{"compound": "the gas-phase oxidative addition RhCp(CO) + SiH2Cl2 → RhH(SiHCl2)Cp(CO)", "method": "ωB97X-D3(BJ)", "Si-H distance (broken bond, in the product) [Å]": 2.35, "Si-H Mayer bond order (broken bond, in the product)": 0.12, "Rh-Si distance (new bond in the product) [Å]": 2.27, "Rh-Si Mayer bond order (new bond in the product)": 0.92, "Rh-H distance (new bond in the product) [Å]": 1.56, "Rh-H Mayer bond order (new bond in the product)": 0.79}
{"compound": "gaseous SiH2(NsBu2)⁺", "system": "singlet, cation of: (di-sec-butylamido)dihydridosilicon", "method": "ωB97X-D3(BJ)", "Si-H distance (center to ligand) [Å]": 1.465, "Si-N distance [Å]": 1.636, "H-Si-H angle [degrees]": 120, "smallest H-Si-N angle [degrees]": 117, "largest H-Si-N angle [degrees]": 123}
{"compound": "intermediate in the aqueous oxidation of the Si-H bond of SiH(SiH3)2-H (a cluster model of silicon) by H2O2 with F⁻", "system": "3 further explicit waters, etchant at 1 mol/L, its parts already together, multistep oxidation; at this point: adduct", "method": "B3LYP-D4/C-PCM", "Si-H distance (bond to the leaving group) [Å]": 1.491, "Si-F distance (new bond) [Å]": 1.918, "angle between the new bond and the bond to the leaving group [degrees]": 86}
{"compound": "first intermediate in the aqueous cleavage of the Si-H bond of Si-H at a corner of a ten-atom cage cut from silicon and capped with H, as on a (111) face (a cluster model of silicon) by F⁻", "system": "3 further explicit waters, etchant at 1 mol/L, associative path; at this point: adduct", "method": "B3LYP-D4/C-PCM", "Si-H distance (bond to the leaving group) [Å]": 1.492, "Si-F distance (new bond) [Å]": 2.000, "angle between the new bond and the bond to the leaving group [degrees]": 84}
{"compound": "gaseous SiH3I", "method": "PBE0-D3(BJ)", "Si-H distance [Å]": 1.48, "Si-I distance [Å]": 2.44}
{"compound": "gas-phase SiH₃N(CH₃)₂···AlI₃ adduct formed prior to ligand exchange to SiH₂IN(CH₃)₂ and AlHI₂", "system": "spin multiplicity 1", "method": "ωB97X-D3(BJ)", "Si-H distance (bond that the reaction breaks) [Å]": 1.47, "Si-H Mayer bond order (bond that the reaction breaks)": 0.96, "Al-I distance (bond that the reaction breaks) [Å]": 2.48, "Al-I Mayer bond order (bond that the reaction breaks)": 1.11, "Si-I distance (bond that the reaction forms) [Å]": 3.64, "Si-I Mayer bond order (bond that the reaction forms)": 0.06}
{"compound": "the third transition state in the aqueous cleavage of the Si-H bond of Si(GeH3)2F-H (a cluster model of SiGe) by HF2⁻", "system": "3 further explicit waters, etchant at 1 mol/L, associative path; at this point: Si-H breaks and H transfer", "method": "B3LYP-D4/C-PCM", "Si-H distance (bond to the leaving group) [Å]": 1.682, "magnitude of the imaginary frequency [cm-1]": 885}
{"compound": "the first transition state in the aqueous cleavage of the Si-H bond of Si(GeH3)(OH)2-H (a cluster model of SiGe) by HF", "system": "3 further explicit waters, etchant at 1 mol/L, associative path; at this point: Si-F forms and 2 H transfers", "method": "B3LYP-D4/C-PCM", "Si-H distance (bond to the leaving group) [Å]": 1.482, "magnitude of the imaginary frequency [cm-1]": 501, "Si-F distance (forming bond) [Å]": 1.903, "angle between the forming bond and the bond to the leaving group [degrees]": 84}
{"compound": "TS of the ligand exchange SiHCl₃(g) + TiCl₄(g) → SiCl₄(g) + TiHCl₃(g)", "system": "S = 0 pathway", "method": "ωB97X-D3(BJ)", "Si-H distance (breaking bond) [Å]": 1.56, "Si-H Mayer bond order (breaking bond)": 0.55, "Ti-Cl distance (breaking bond) [Å]": 2.34, "Ti-Cl Mayer bond order (breaking bond)": 0.72, "Si-Cl distance (forming bond) [Å]": 2.33, "Si-Cl Mayer bond order (forming bond)": 0.63}
{"compound": "transition state of the gas-phase reaction MoH2Cp2 + cyclo[OSiH2OSiH2OSiH2OSiH2] → MoH(OSiH2OSiH2OSiH2OSiH3)Cp2", "system": "singlet path; second reactant: a molecular model of a siloxane ring of four Si; surface modeled: silica", "method": "ωB97X-D3(BJ)", "Si-H distance (forming bond) [Å]": 1.56, "Si-H Mayer bond order (forming bond)": 0.71}
{"compound": "TS of the ligand exchange SiH₂Cl₂(g) + AlCl₃(g) → SiHCl₃(g) + AlHCl₂(g)", "system": "S = 0 pathway", "method": "ωB97X-D3(BJ)", "Si-H distance (breaking bond) [Å]": 1.95, "Si-H Mayer bond order (breaking bond)": 0.29, "Al-Cl distance (breaking bond) [Å]": 2.32, "Al-Cl Mayer bond order (breaking bond)": 0.56, "Si-Cl distance (forming bond) [Å]": 2.17, "Si-Cl Mayer bond order (forming bond)": 0.84}
{"compound": "gaseous SiH3(NHMe)", "system": "name: (methylamino)silane", "method": "ωB97X-D3(BJ)", "Si-H distance (center to ligand) [Å]": 1.485, "Si-N distance [Å]": 1.718, "smallest H-Si-H angle [degrees]": 107, "largest H-Si-H angle [degrees]": 111, "smallest H-Si-N angle [degrees]": 108, "largest H-Si-N angle [degrees]": 115}
{"compound": "intermediate in the aqueous cleavage of the Si-H bond of Si(GeH3)2(OH)-H (a cluster model of SiGe) by water", "system": "3 further explicit waters, in pure water, associative path; at this point: adduct", "method": "B3LYP-D4/C-PCM", "Si-H distance (bond to the leaving group) [Å]": 1.492}
{"compound": "intermediate in the aqueous cleavage of the Si-H bond of Si(SiH3)(PH2)(OH)-H (a cluster model of silicon with phosphorus) by HF", "system": "3 further explicit waters, etchant at 1 mol/L, associative path; at this point: adduct", "method": "B3LYP-D4/C-PCM", "Si-H distance (bond to the leaving group) [Å]": 1.545, "Si-F distance (new bond) [Å]": 1.804, "angle between the new bond and the bond to the leaving group [degrees]": 175}
{"compound": "reactant complex of the gas-phase oxidative addition Ir(acac)(CO) + SiH2Cl2 → IrH(SiHCl2)(acac)(CO)", "system": "singlet; acac: acetylacetonate", "method": "ωB97X-D3(BJ)", "Si-H distance (bond that the reaction breaks) [Å]": 1.46, "Si-H Mayer bond order (bond that the reaction breaks)": 0.95, "Ir-Si distance (bond that the reaction forms) [Å]": 3.49, "Ir-Si Mayer bond order (bond that the reaction forms)": 0.02, "Ir-H distance (bond that the reaction forms) [Å]": 3.34, "Ir-H Mayer bond order (bond that the reaction forms)": 0.00}
{"compound": "second intermediate in the aqueous cleavage of the Si-H bond of Si(SiH3)(PH2)(OH)-H (a cluster model of silicon with phosphorus) by OH⁻", "system": "3 further explicit waters, etchant at 1 mol/L, associative path; at this point: with the bond broken and a new group on the center", "method": "B3LYP-D4/C-PCM", "Si-H distance (bond to the leaving group) [Å]": 3.457}